{"formula": "Si₅CGe₄", "sg": "R3m", "xc": "PBEsol", "near-Fermi-level density of states (DOS, window half-width ≈ 0.2 eV) [states/eV per atom]": 0.099}
{"formula": "V₃S₄Se₂", "sg": "P-3m1", "case": "+1.5% uniaxial strain along [11-20], other dimensions held", "xc": "PBE+D2", "remark": "doubtful", "near-Fermi-level density of states (DOS, window half-width ≈ 0.2 eV) [states/eV per atom]": 0.741}
{"formula": "Sn5Pb4Si", "sg": "R3m", "xc": "r²SCAN+rVV10", "near-Fermi-level density of states (DOS, window half-width ≈ 0.2 eV) [states/eV per atom]": 0.203}
{"formula": "LaRuSi", "sg": "P4/nmm", "xc": "PBEsol", "near-Fermi-level density of states (DOS, window half-width ≈ 0.2 eV) [states/eV per atom]": 0.723}
{"formula": "Ta₂VC₃", "sg": "Immm", "case": "-1.2% biaxial strain in the (001) plane", "xc": "r²SCAN+rVV10", "near-Fermi-level density of states (DOS, window half-width ≈ 0.2 eV) [states/eV per atom]": 0.409}
{"formula": "MoPAs", "sg": "Cm", "xc": "PBE", "near-Fermi-level density of states (DOS, window half-width ≈ 0.2 eV) [states/eV per atom]": 0.296}
{"formula": "ordered In₀.₅Ga₀.₅P", "sg": "Pmmn", "xc": "LAK", "near-Fermi-level density of states (DOS, window half-width ≈ 0.2 eV) [states/eV per atom]": 0.457}
{"formula": "W₂CoNi", "sg": "Fm-3m", "case": "at 6 GPa", "xc": "SCAN", "remark": "doubtful", "near-Fermi-level density of states (DOS, window half-width ≈ 0.2 eV) [states/eV per atom]": 1.456, "average Fermi velocity [10⁵ m/s]": 2.948}